Calculated properties

- TlCuNpTe$_3$ (Cmcm): r²SCAN+rVV10 shifted to the HSE06 gap calculated blueshift of the absorption onset from the bandgap 0.29 eV, photon energy hν at the 10 per micron onset of direct absorption 1.52 eV, absorption coefficient at 589 nm from direct transitions 24 per μm, photovoltaic efficiency limit of a 0.5 μm film from direct optical transitions 24.5 %
- ZnAl2Te4 (I-4): r²SCAN+rVV10 shifted to the HSE06 gap calculated blueshift of the absorption onset from the bandgap 0.18 eV, photon energy hν at the 10 per micron onset of direct absorption 3.36 eV, absorption coefficient at 589 nm from direct transitions 0.00 per μm, photovoltaic efficiency limit of a 0.5 μm film from direct optical transitions 9.0 %
- YBiSe$_3$ (R3m): r²SCAN shifted to the HSE06 gap with spin–orbit coupling calculated blueshift of the absorption onset from the bandgap 0.03 eV, photon energy hν at the 10 per micron onset of direct absorption 1.69 eV, absorption coefficient at 589 nm from direct transitions 16 per μm, photovoltaic efficiency limit of a 0.5 μm film from direct optical transitions 24.2 %
- ZnP (Pbca): r²SCAN shifted to the HSE06 gap calculated blueshift of the absorption onset from the bandgap 0.42 eV, photon energy hν at the 10 per micron onset of direct absorption 2.46 eV, absorption coefficient at 589 nm from direct transitions 3.7 per μm, photovoltaic efficiency limit of a 0.5 μm film from direct optical transitions 18.5 %
- Tl$_4$ICl$_3$ (Cmmm): r²SCAN+rVV10 shifted to the HSE06 gap calculated blueshift of the absorption onset from the bandgap 0.35 eV, photon energy hν at the 10 per micron onset of direct absorption 3.82 eV, absorption coefficient at 589 nm from direct transitions 0.00 per μm, photovoltaic efficiency limit of a 0.5 μm film from direct optical transitions 5.5 %
- Ca$_5$P$_3$ (Pnma): r²SCAN+rVV10 shifted to the HSE06 gap calculated blueshift of the absorption onset from the bandgap 0.17 eV, photon energy hν at the 10 per micron onset of direct absorption 1.41 eV, absorption coefficient at 589 nm from direct transitions 5.7 per μm, photovoltaic efficiency limit of a 0.5 μm film from direct optical transitions 25.1 %
- NaPbSI (R3m): r²SCAN shifted to the HSE06 gap with spin–orbit coupling calculated blueshift of the absorption onset from the bandgap 0.01 eV, photon energy hν at the 10 per micron onset of direct absorption 2.81 eV, absorption coefficient at 589 nm from direct transitions 0.00 per μm, photovoltaic efficiency limit of a 0.5 μm film from direct optical transitions 14.5 %
- bismuth selenochloride (Pnma): r²SCAN shifted to the HSE06 gap with spin–orbit coupling calculated blueshift of the absorption onset from the bandgap 0.08 eV, photon energy hν at the 10 per micron onset of direct absorption 2.50 eV, absorption coefficient at 589 nm from direct transitions 2.8 per μm, photovoltaic efficiency limit of a 0.5 μm film from direct optical transitions 23.3 %
- NaBaSbSe$_3$ (P2$_1$/c): r²SCAN+rVV10 shifted to the HSE06 gap calculated blueshift of the absorption onset from the bandgap 0.07 eV, photon energy hν at the 10 per micron onset of direct absorption 2.81 eV, absorption coefficient at 589 nm from direct transitions 0.00 per μm, photovoltaic efficiency limit of a 0.5 μm film from direct optical transitions 16.6 %
- Hf$_2$Pd$_2$GaSb (I$\bar{4}$2d): r²SCAN shifted to the HSE06 gap calculated blueshift of the absorption onset from the bandgap 0.47 eV, photon energy hν at the 10 per micron onset of direct absorption 1.61 eV, absorption coefficient at 589 nm from direct transitions 36 per μm, photovoltaic efficiency limit of a 0.5 μm film from direct optical transitions 14.0 %
- TlBrF$_2$ (C2/m): r²SCAN+rVV10 shifted to the HSE06 gap calculated blueshift of the absorption onset from the bandgap 0.20 eV, photon energy hν at the 10 per micron onset of direct absorption 3.54 eV, absorption coefficient at 589 nm from direct transitions 0.00 per μm, photovoltaic efficiency limit of a 0.5 μm film from direct optical transitions 7.4 %
- Rb$_3$VCl$_7$ (P4/mbm): r²SCAN+U+rVV10 shifted to the HSE06 gap calculated blueshift of the absorption onset from the bandgap 0.31 eV, photon energy hν at the 10 per micron onset of direct absorption 2.78 eV, absorption coefficient at 589 nm from direct transitions 0.15 per μm, photovoltaic efficiency limit of a 0.5 μm film from direct optical transitions 14.9 %
- Li$_4$ErY$_3$Se$_8$ (R$\bar{3}$m): r²SCAN shifted to the HSE06 gap (remark: 4f levels left out) calculated blueshift of the absorption onset from the bandgap 1.14 eV, photon energy hν at the 10 per micron onset of direct absorption 3.59 eV, absorption coefficient at 589 nm from direct transitions 0.00 per μm, photovoltaic efficiency limit of a 0.5 μm film from direct optical transitions 0.8 %
- CdSb$_2$ (P4$_3$2$_1$2): r²SCAN+rVV10 shifted to the HSE06 gap calculated blueshift of the absorption onset from the bandgap 0.15 eV, photon energy hν at the 10 per micron onset of direct absorption 1.77 eV, absorption coefficient at 589 nm from direct transitions 24 per μm, photovoltaic efficiency limit of a 0.5 μm film from direct optical transitions 29.3 %
- K$_3$Tm$_2$SbTe$_6$ (C2/m): r²SCAN+rVV10 shifted to the HSE06 gap (remark: 4f levels left out) calculated blueshift of the absorption onset from the bandgap 0.10 eV, photon energy hν at the 10 per micron onset of direct absorption 2.63 eV, absorption coefficient at 589 nm from direct transitions 0.00 per μm, photovoltaic efficiency limit of a 0.5 μm film from direct optical transitions 9.9 %
- Zn2Cr3O8 (P-1): r²SCAN+U shifted to the HSE06 gap calculated blueshift of the absorption onset from the bandgap 0.13 eV, photon energy hν at the 10 per micron onset of direct absorption 2.16 eV, absorption coefficient at 589 nm from direct transitions 7.1 per μm, photovoltaic efficiency limit of a 0.5 μm film from direct optical transitions 19.9 %
- LiLaZr2N4 (Cmcm): r²SCAN shifted to the HSE06 gap calculated blueshift of the absorption onset from the bandgap 0.69 eV, photon energy hν at the 10 per micron onset of direct absorption 2.22 eV, absorption coefficient at 589 nm from direct transitions 8.3 per μm, photovoltaic efficiency limit of a 0.5 μm film from direct optical transitions 14.7 %
- Sr$_2$CaPuO$_6$ (P2$_1$/c): r²SCAN shifted to the HSE06 gap calculated blueshift of the absorption onset from the bandgap 0.22 eV, photon energy hν at the 10 per micron onset of direct absorption 4.31 eV, absorption coefficient at 589 nm from direct transitions 0.00 per μm, photovoltaic efficiency limit of a 0.5 μm film from direct optical transitions 2.9 %
- Li$_8$Sb$_2$Te (Immm): r²SCAN shifted to the HSE06 gap calculated blueshift of the absorption onset from the bandgap 0.79 eV, photon energy hν at the 10 per micron onset of direct absorption 3.09 eV, absorption coefficient at 589 nm from direct transitions 0.18 per μm, photovoltaic efficiency limit of a 0.5 μm film from direct optical transitions 11.2 %
- Sr$_3$Cr$_2$O$_8$ (P$\bar{1}$): r²SCAN+U shifted to the HSE06 gap calculated blueshift of the absorption onset from the bandgap 0.14 eV, photon energy hν at the 10 per micron onset of direct absorption 2.48 eV, absorption coefficient at 589 nm from direct transitions 0.00 per μm, photovoltaic efficiency limit of a 0.5 μm film from direct optical transitions 10.5 %
- BaAgSeF (P4/nmm): r²SCAN shifted to the HSE06 gap calculated blueshift of the absorption onset from the bandgap 0.04 eV, photon energy hν at the 10 per micron onset of direct absorption 3.57 eV, absorption coefficient at 589 nm from direct transitions 0.00 per μm, photovoltaic efficiency limit of a 0.5 μm film from direct optical transitions 15.6 %
- Rb3SBr (Pnma): r²SCAN+rVV10 shifted to the HSE06 gap calculated blueshift of the absorption onset from the bandgap 0.24 eV, photon energy hν at the 10 per micron onset of direct absorption 4.11 eV, absorption coefficient at 589 nm from direct transitions 0.00 per μm, photovoltaic efficiency limit of a 0.5 μm film from direct optical transitions 5.2 %
- Ba$_2$YCu$_2$CoO$_7$ (Pmmm): r²SCAN+U shifted to the HSE06 gap calculated blueshift of the absorption onset from the bandgap 0.54 eV, photon energy hν at the 10 per micron onset of direct absorption 2.38 eV, absorption coefficient at 589 nm from direct transitions 2.4 per μm, photovoltaic efficiency limit of a 0.5 μm film from direct optical transitions 15.5 %
- CuGa5S8 (C2): r²SCAN shifted to the HSE06 gap calculated blueshift of the absorption onset from the bandgap 0.70 eV, photon energy hν at the 10 per micron onset of direct absorption 3.58 eV, absorption coefficient at 589 nm from direct transitions 0.10 per μm, photovoltaic efficiency limit of a 0.5 μm film from direct optical transitions 11.0 %